Computed values

PBEsol on HSE06 geometries run on bixbyite In2O3 (Ia-3), Co on In's site, charge +1, spin 1/2, on the In site with 6 O at a mean 2.18 Å, about S6 symmetry, nucleus: In with 6 O at 2.17 to 2.21 Å, 5.07 Å from the atom with the most spin, mean of 6 alike (remark: the isotropic part lacks core polarization) finished: ¹¹⁵In isotropic hyperfine constant = -4.16 MHz, anisotropic ¹¹⁵In hyperfine interaction constant b (A∥ = a + 2b) = 0.10 MHz
HSE run on InGaZnO4 (P2/m), silicon–vacancy complex (Si_Ga–V_In), Ga and Zn ordered in rows, charge -1, spin 1/2, on the In site with 6 O at a mean 2.19 Å, about C1 symmetry, nucleus: In with 6 O at 2.09 to 2.26 Å, 2.24 Å from the atom with the most spin (remark: the isotropic part lacks core polarization) finished: ¹¹⁵In isotropic hyperfine constant = -75.0 MHz, anisotropic ¹¹⁵In hyperfine interaction constant b (A∥ = a + 2b) = -2.26 MHz